Simulation summary

We ran r2SCAN meta-GGA on EuY$_{7}$Si$_{7}$O$_{28}$P (#1) and found that its volume is 13 Å³/atom.